Calculated properties

r2SCAN gives La₂ZnIn₃ (space group Pmm2) an interband contribution to ε2 at 0.5 eV of 39, an interband contribution to ε2 at 0.75 eV of 26, an interband contribution to ε2 at 1 eV of 20, an interband contribution to ε2 at 1.25 eV of 25, an interband contribution to ε2 at 1.5 eV of 30 and an interband contribution to ε2 at 2 eV of 17.